compound, space group, method, reflectance (450 nm) [%], reflectance (550 nm) [%], reflectance (633 nm) [%], reflectance (650 nm) [%]
AuHfPdPt, "I-4m2, tetragonal", r2SCAN, 51, 49, 55, 54
Au2CuY3, "P-3m1, trigonal", r2SCAN, 31, 32, 53, 57